Calculated properties

When Zr33PdAu11C30 (0001) (#147) is calculated with PET-MAD, on structures that it relaxed and DFT didn't (remark: on the PdAu3 side of (0001), O next to Pd, H to Au and Pd), the energy barrier for dissociating gaseous H2O on the surface from a machine learning force field (MLFF), with structures optimised by the same model is 1.42 eV, the MLIP activation barrier Ea for dissociation of adsorbed H2O at MLIP-optimized geometries is 1.72 eV and the transition-state energy for H2O dissociation (MLIP energies and geometries) is 1.42 eV.
We ran PET-MAD, on structures that it relaxed and DFT didn't on Ni25RhPt5AuGe30BAs (011) (#6) (remark: on the Ge6BAs side of (011), O next to B, H to Pt) and found that its energy barrier for dissociating gaseous H2O on the surface from a machine learning force field (MLFF), with structures optimised by the same model is 0.03 eV, its MLIP activation barrier Ea for dissociation of adsorbed H2O at MLIP-optimized geometries is 0.37 eV and its transition-state energy for H2O dissociation (MLIP energies and geometries) is 0.03 eV.
We ran PET-MAD, on structures that it relaxed and DFT didn't on Pd5HgP (001) (#123) (remark: on the Pd side of (001), nearest to Pd) and found that its energy barrier for dissociating gaseous H2O on the surface from a machine learning force field (MLFF), with structures optimised by the same model is 0.76 eV, its MLIP activation barrier Ea for dissociation of adsorbed H2O at MLIP-optimized geometries is 1.23 eV, its transition-state energy for H2O dissociation (MLIP energies and geometries) is 0.76 eV and its E_ads(dissociated H2O, adjacent fragments, MLIP//MLIP) is 0.20 eV.